LDA on r²SCAN+rVV10 geometries gives a free-standing (10-10) film of 6 cation layers cut from wurtzite (P63mc) AlN (3×2 cell, bare, doped with 1 In for Al per 92 Å² cell, dopants in the second cation layer) (remark: not checked against measurements) a solution energy (taking up wurtzite InN and giving off wurtzite AlN) of 0.364 eV per In and a change in vacuum-level discontinuity on dopant incorporation (surface near the dopants minus remote surface) of -0.07 eV.